## monoclinic TaMo$_3$Se$_2$S$_4$Te$_2$ [Cm]
PET-OMAD-S (machine-learned potential) results
remark: doubtful: it includes the strain energy of another functional's geometry
energy of mixing ΔE$_{mix}$ (reference states: TaMo$_3$Se$_6$Te$_2$ and TaMo$_3$S$_6$Te$_2$, both in space group Cm): -5.359 meV per atom